* Cs2SeF2Br3Cl (space group Fmm2, No. 42): LDA V/N 27.9 Å^3/atom
* V3NbTa (space group Cm, No. 8): SevenNet-0 (machine-learned potential) V/N 15.6 Å^3/atom
* CdCaAsH (space group P6_3mc, No. 186), under uniaxial strain of +1.5% in the [11-20] direction: GAM V/N 22.0 Å^3/atom
* Ti6ZrMoC4 (space group R3m): PBEsol V/N 13.2 Å^3/atom
* In4SSe5 (space group C2/m): HSE06 V/N 25.7 Å^3/atom
* Co6WMo (space group Cmmm, No. 65): r2SCAN (remark: doubtful) V/N 11.5 Å^3/atom
* beta-Ge3N4 (space group P63/m), at 15 GPa: r2SCAN V/N 11.5 Å^3/atom
* RuB (space group P-6m2), +2.4% biaxial strain in the (11-20) plane: PET-OMAD-S (machine-learned potential) V/N 10.2 Å^3/atom